DFT results

Formula  Space group  System  Functional  Remark  Result
AlBN2  P3m1, #156  P = 4 GPa  DFT (r2SCAN)  -  volume change -1.490 %
AgLiTe  P-6m2, #187  -  DFT-LDA  -  ΔE_f -0.34 eV per atom
Hf2N2Te  Immm  -  DFT (PBEsol)  -  minimum optical phonon frequency ω_min at the Γ point (imaginary modes negative) 23.47 cm^-1
Sn2Cd2Se3Te  Pm  on the lattice of Zn2Cd2Se3Te  hybrid DFT (HSE06)  doubtful  calculated smallest direct gap 0.587 eV
W2Mo2Si7Ge  I4mm  at 3 GPa  PET-MAD-S 1.6 (machine-learned potential)  -  minimum optical phonon frequency ω_min at the Γ point (imaginary modes negative) 152.3 cm^-1
InCaF6  Fm-3m, #225  -  DFT (r2SCAN)  -  ΔE_f -2.80 eV per atom
Fe6BGe2  P-62m, #189  -  MACE-MPA-0 (machine-learned potential)  -  atomic volume 11.2 Å³ per atom
GaMnHf  I4mm, #107  -  DFT (r2SCAN)  -  C44 84.38 GPa; ν (Hill average) 0.301; aggregate compressional wave velocity V_P 4.836 km/s; transverse sound velocity v_t of the polycrystalline aggregate 2.580 km/s; Θ_D (elastic) 345.7 K